Simulation summary

Formula & Symmetry & Theory & Cell volume per atom [Å³/atom] \\
\hline
In$_{5}$HgY$_{6}$ & Cmmm, No. 65 & DFT (r2SCAN) & 26.4 \\
Ga$_{5}$Co$_{2}$Ba & Immm, No. 71 & DFT (PBEsol) & 18.1 \\